PBE+D3(BJ) run on WSSe (R3m), nanosheet, 2 layers finished: cleavage energy = 0.63 J m⁻²
HSE06+D3(BJ) run on ordered AlP₀.₅As₀.₅ (R3m), (112̄0) slab, 7.9 Å film finished: computed bandgap = 1.96 eV
rVV10 run on WGe2 (I4/mmm), (001) surface, 4.1 Å film finished: E_vac − EF = 4.66 eV
rev-vdW-DF2 run on HfSSe (P6̄m2), neutral hafnium vacancy defect (next to 6 Se), 24-atom cell finished: mean density of states in a window of roughly ±0.4 eV centred on EF = 0.304 states/eV per atom
PW91 run on InBP₂ (R3m), (112̄0) slab, 3.7 Å film finished: computed direct band gap = 1.219 eV
DFT (PBE) run on HfGeN₂O (Cc), (010) slab, 6.2 Å film finished: average nearest-neighbor distance ⟨dNN⟩ = 1.827 angstrom, z_max − z_min of the slab's atomic positions = 5.693 angstrom, minimum interatomic distance = 1.742 angstrom
DFT-LDA run on Mn₃Ir, slab model of the (0001) surface, about 8 Å thick, with Al for the outermost Mn finished: E_vac − EF = 4.72 eV
DFT (PBE) run on NbSiC2 (P63mc), (10-10) surface, 13.7 Å film (remark: doubtful: it includes the strain energy of another functional's geometry) finished: surface formation energy = 1.41 J m⁻²
HSE06 hybrid DFT run on AlCl₃ (C2/m), nanosheet, 3 layers finished: electron affinity = 2.08 eV
DFT (PBEsol) run on Nb₅CN₄ (I4/m), (110) slab, 9.9 Å film finished: surface formation energy = 1.84 J m⁻²
DFT (PBE) run on Fe₂O₃ (R3̄c) finished: cell parameter a = 4.772 angstrom, unit cell dimension c = 13.31 angstrom; vs observed: a = 5.04, c = 13.76 Å (hematite)
DFT (PBEsol) run on ordered Sc₀.₇₅In₀.₂₅N (C2/m), carbon replacing nitrogen (site 1 of 5), 12.5% C finished: cell parameter a = 11.19 angstrom, b-axis length = 6.371 angstrom, unit cell dimension c = 5.591 angstrom, mean dopant-site bond length (CN = 6) = 2.276 angstrom, relative change in volume per atom = 1.360 %
DFT (PBEsol) run on V₃Al (Pm3̄n), gallium replacing aluminum, 25% Ga finished: cell parameter a = 4.758 angstrom, mean dopant-site bond length (CN = 12) = 2.667 angstrom, relative change in volume per atom = -0.397 %
DFT (PBEsol) run on Mg₂CrMoO₈ (Amm2) finished: hole effective mass mh* harmonically averaged over directions = 2.471 m_e, ΔE_mix vs. Cmcm MgCrO₄ and Cmcm MgMoO₄ = 4.913 meV/atom
AM05 run on thortveitite-type Lu₂Si₂O₇, (110) slab, 10.6 Å film finished: electron affinity = 2.21 eV
DFT (PBEsol) run on InGaS3 (R32), (10-10) surface, 7.4 Å film finished: ionization potential (IP) = 6.27 eV